Calculated properties

r²SCAN gives a small hole polaron in Zn₄SeS₃ (R3m) (remark: no self-trapped carrier was found) a self-trapping energy of 0.00 eV.